Computed values

Formula; Space group; Functional; Shear modulus (Hill average) [GPa]; Young's modulus (Hill average) [GPa]; Elastic constant C11 [GPa]; Elastic constant C12 [GPa]; Elastic constant C13 [GPa]; Elastic constant C33 [GPa]
trigonal NbIrCuAl5; P3m1; PET-OMat-S (machine-learned potential); 48.97; 129.9; 191.2; 92.25; 96.45; 171.0